First-principles data

We ran PBEsol on CdPbSe2 (space group No. 115) (remark: doubtful) and found that its ε_s is 12.6.
When cubic BAs (uniaxially strained by -0.75% along [110]) is calculated with WC, the calculated E_g is 1.02 eV. In the lab, unstrained BAs (zincblende, F-43m) shows a band gap of 1.82 eV.
When BaAgSb (space group P63/mmc) is calculated with B3PW91, the calculated minimum vertical band gap is 1.313 eV.
We ran MS2 on GaBAs2 (space group No. 115) and found that its volume per atom is 17.9 Å^3/atom.